First-principles data

Calculations on B3 BeTe(110) with r2SCAN+rVV10 yield a semilocal IP of 5.44 eV and an electron affinity χ from a semilocal functional of 3.15 eV.